Computed values

PBE0-D3(BJ)//ωB97X-D3(BJ) gives a gas-phase ligand-exchange intermediate (reactants MoOCl3 + AlI3, products MoOCl2I + AlClI2) (doublet, with both the old and the new bonds) (remark: not checked against measurements) a ΔH_298 with respect to the isolated reactants of -120.0 kJ mol⁻¹.
PBE0-D3(BJ)//ωB97X-D3(BJ) gives the gas-phase ion-pair formation e⁻ + (CF3)2C=CH2 → (CF3)2CCH⁺ + H⁻ + e⁻ (parent molecule: hexafluoroisobutene) (remark: not checked against measurements) a thermochemical threshold E_th(0 K) of 13.82 eV.
r2SCAN gives an H atom (neighbours Ga at 1.55 Å (which has 3 O); nearest O at 2.50 and 2.67 Å) at an O vacancy holding one H (charge +1; as H on metal; the missing O was bonded to 2 Ga and 1 Zn; nearest metals Ga at 1.8 Å, Zn at 2.3 Å, Ga at 2.3 Å, Zn at 3.1 Å and Ga at 3.1 Å) in amorphous InGaZnO_x (In/Ga/Zn molar ratio 1/3/6) (remark: such values missed their lab check, which had only other elements; a learned potential made the glass) a C_Q(²H) of 0.088 MHz and a quadrupole asymmetry parameter η of 0.03.
DD-PBE0 on HSE06 geometries predicts that F on O's site in alpha-Al2O3 (space group R-3c) (charge 0, spin 1/2, about C2 symmetry, nucleus: Al with 5 O at 1.82 to 2.02 Å, with the most spin, mean of 2 alike) (remark: this charge is never the stable one; the isotropic part lacks core polarization) has an isotropic ²⁷Al HFCC of 596 MHz and a ²⁷Al anisotropic hyperfine constant b (A∥ = a + 2b) of 23.7 MHz.
r2SCAN predicts that one additional Cu atom in a low-density amorphous SiO2 network (charge +1, mean over cells) (remark: not checked against measurements; the glass is a bond-switching model) has an activation barrier for moving 10 Å from the ground-state site of 0.84 eV.
PBE0-D3(BJ)//ωB97X-D3(BJ) predicts that BBrI⁻ formation by electron attachment to gas-phase BBrI2 with loss of a neutral iodine atom (remark: not checked against measurements) has a thermochemical threshold E_th(0 K) of 1.76 eV.
PBEsol ΔSCF on r2SCAN+rVV10 geometries gives an O atom (bonded to C, and to 2 Mo of the surface) of intact adsorbed RuCpEt(CO)2 on clean Mo(110) (coverage 0.89 per nm²) (remark: not checked against measurements) a core-level O 1s binding-energy shift (relative to O bonded to C in gaseous RuCpEt(CO)2, after adding the adsorbate-free surface's work function) of -2.46 eV.
ωB97M-V//ωB97X-D3(BJ) predicts that the gas-phase dissociation WCp⁻ → W⁻ + Cp (remark: not checked against measurements; a ground state's spin is unsure) has a D(0 K) of 3.11 eV.
ωB97X-D3(BJ) gives the gas-phase reaction Hf(CH3O)3Cp + cyclo[OSiH2OSiH2OSiH2] → Hf(OSiH2OSiH2OSiH2(cyclo[CHCHCHCHCH]))(CH3O)3 (second reactant: a molecular model of a siloxane ring of three Si; surface modeled: silica) a bond length r(Hf–C) (reactant 1, reacting bond) of 2.51 Å, a Mayer bond order (MBO) of the reactive Hf–C bond in the first reactant of 1.56, a q_Hirshfeld(Hf) in the first reactant of 0.73 e, a reacting Si-O bond distance in reactant 2 of 1.64 Å, a MBO(Si–O) for the reacting bond in the second reactant of 1.11 and a reaction-site Si charge in the second reactant from Hirshfeld population analysis of 0.51 e.
RPBE on r2SCAN geometries gives shear displacement of 1/6[11-2] across the (111) slip plane in platinum (Pt) (space group Fm-3m) (under 3% tensile strain along the plane's normal, counting the work against that constant stress) (remark: not checked against measurements; the energy rises all the way to the end) an unstable stacking energy, atoms relaxed only perpendicular to the fault plane of 196 mJ/m².
HSE06 gives a pair made of a Si vacancy and a C vacancy in β-silicon carbide (3C polytype, charge +1, spin 3/2, about C3v symmetry) (remark: a state with opposed spins is lower; not HSE06's ground state) an integrated spin density summed over all C sites of 2.80 electrons and an integrated spin density summed over all Si sites of 0.20 electrons.
HSE06 on r2SCAN geometries predicts that an O atom (bonded to 4 In at 2.10 to 2.32 Å) in amorphous In-Ga-O with In:Ga = 1:1 (defect-free, quenched sample 4) (remark: such values missed their lab check; a learned potential made the glass; the sign means little, as η is near 1) has an electric quadrupole coupling constant C_Q of the O-17 nucleus of -1.56 MHz.
LAK on r2SCAN geometries gives a Zn atom (bonded to 4 O at 1.91 to 2.06 Å) (the higher in coupling of 2 such) in amorphous Ga-Zn-O with Ga:Zn = 1:5 (defect-free, quenched sample 2) (remark: such values missed their lab check; a learned potential made the glass) a ⁶⁷Zn quadrupole coupling constant (C_Q) of 23.9 MHz.
LAK predicts that CoGa3 (space group P42/mnm) (r2SCAN structure) has a ballistic conductance per unit area across the (001) plane of 0.236 ×10¹⁵ S/m², a ballistic conductance per unit area across the (100) plane of 0.220 ×10¹⁵ S/m², a ballistic conductance per unit area across the (110) plane of 0.207 ×10¹⁵ S/m², a ballistic conductance per unit area across the (101) plane of 0.216 ×10¹⁵ S/m² and a ballistic conductance per unit area across the (111) plane of 0.217 ×10¹⁵ S/m².
ωB97X-D3(BJ) gives gaseous AlCl2 (name: aluminium dichloride) an Al(center)–Cl(ligand) distance of 2.098 Å and a Cl–Al–Cl angle of 118 degrees.
r2SCAN predicts that the substitutional W-F pair (both on Cu sites) in copper (Cu) (space group Fm-3m) (108-site supercell, 4.11 Å apart, on lattice sites 3.57 Å apart, sharing no host neighbours) has a shortest fluorine-copper distance of 2.19 Å and a distance of the fluorine atom from its nominal lattice position of 0.54 Å.